{"formula": "InGaZnO4 (amorphous, low density, 4.75 g/cm³)", "case": "O atom (neighbours Zn at 1.92 Å (which has 3 O), Zn at 2.02 Å (4 O), Zn at 2.11 Å (4 O), In at 2.12 Å (5 O); 3.0 Å from the defect) at an O vacancy holding one H (charge +1; as H on metal; the missing O was bonded to 1 Ga and 2 Zn; nearest metals Ga at 1.8 Å, Zn at 2.1 Å, Zn at 2.8 Å, In at 3.1 Å and Ga at 3.7 Å)", "xc": "HSE06 ΔSCF on r2SCAN geometries", "remark": "not checked against measurements; a learned potential made the glass; without the cell's charged background, about 0.2 eV higher per unit of positive charge", "O 1s core-level binding energy shift relative to the O average in the defect-free film [eV]": 0.28}
{"formula": "gaseous ReBr3", "xc": "ωB97M(2)//PBE0-D3(BJ)", "E(triplet) − E(quintet) [kJ/mol]": 21.6, "energy of the broken-symmetry singlet relative to the quintet [kJ/mol]": 54.8}
{"formula": "HfBr4 adsorbed on β-Si3N4(0001) with 6.0 F and 6.0 NH per nm²", "case": "coverage 0.67 per nm², intact", "xc": "r2SCAN+rVV10", "remark": "not checked against measurements", "E_slab+ads − E_slab − E_ads,free [eV]": -0.64}
{"formula": "amorphous InGaZnO_x (In/Ga/Zn molar ratio 1/3/6)", "case": "O atom (bonded to 4 Zn; 3.24 Å from the defect) at an O vacancy holding two H (charge +2; as one H on metal and a hydroxyl; the missing O was bonded to 1 Ga and 3 Zn; nearest metals Ga at 1.8 Å, Zn at 2.1 Å, Zn at 2.3 Å, Zn at 2.8 Å and Zn at 3.3 Å)", "xc": "r²SCAN", "remark": "not checked against measurements; a learned potential made the glass; the structure isn't a minimum in HSE06; without the cell's charged background, about 0.2 eV higher per unit of positive charge; with the core hole its sign may differ", "O 1s binding energy shift in the initial-state approximation, relative to the O mean in the pristine film [eV]": 0.21, "O 1s BE shift (initial state only, same atom, defective minus pristine) [eV]": 0.46}